According to r2SCAN+D3(BJ), HfGe$_{5}$N$_{8}$ in I-4 has an average electron effective mass of 0.24 mₑ.

According to r²SCAN, Ti4ZnPd in Cmmm has a calculated energy gap of 0.00 eV.

At the LDA level, Ba4MgS5 in R-3m shows a calculated energy gap of 1.84 eV.

At the r²SCAN level, ZrIrCoAl in F-43m (+2.4% biaxial strain in the (001) plane) shows a N(E) within ~0.2 eV of E$_{F}$ of 0.267 states/eV per atom, a mean Fermi velocity ⟨v$_{F}$⟩ of 4.738 10⁵ m/s, a spin polarisation near the Fermi level of 99.49 %, a largest local spin magnetic moment μ$_{spin}$ of 1.350 μ_B, an energy difference ΔE with respect to the unstrained lattice of 14.39 meV atom⁻¹ and a half-trace of the in-plane stress tensor (compression negative) of 6.224 GPa.

At the r²SCAN level, TiRu$_{2}$RhAl$_{2}$ in Cmmm (remark: without LO-TO splitting) shows an ω$_{max}$(Γ) of 348 cm^-1.

According to PBEsol, SrCoO$_{6}$Br in P312 has a volume per atom of 12.4 Å³ per atom.

According to vdW-DF2, Na$_{2}$SrSbH in P4/mmm has a calculated lowest direct bandgap of 1.375 eV.

At the HSE06 level, TaV$_{2}$N$_{3}$ in P4/mmm (remark: without LO-TO splitting) shows an ω$_{max}$(Γ) of 707 cm^-1.

According to SOGGA11, Fe$_{2}$Pd$_{3}$Ni in C2/m has a magnetic moment per atom of 1.29 μ_B/atom.

According to PET-MAD-S 1.6+D3(BJ) (machine-learned potential), Mg$_{2}$TaN$_{3}$ in C2/m has a volume per atom of 10.3 Å³ per atom.

According to r²SCAN, Ta$_{4}$GaInC$_{2}$ in P-6m2 has a ρ$_{ab}$ (phonon-limited, 300 K) of 17.07 μΩ-cm, a phonon resistivity ρ$_{ph}$ parallel to c at T = 300 K of 80.64 μΩ-cm, an EPC constant λ of 0.416 and a mean free path of electrons at 300 K of 6.560 nm.

According to HSE06, SrLaAsS in R3m has a volume per atom of 28.9 Å³ per atom.

According to LDA, Y$_{4}$ZrCu in P4/mmm (on the lattice of Sc4ZrCu) has a calculated energy gap of 0.00 eV.

According to PBEsol, InGa$_{3}$AsSb$_{3}$ in Pm has a bulk modulus B$_{0}$ of 51 GPa.

At the DD-r2SCANH+SOC level, RbClF in I4/mmm shows a calculated energy gap of 6.90 eV.

At the HISS level, Mg4LaGa3 in P4/mmm shows a calculated energy gap of 0.00 eV.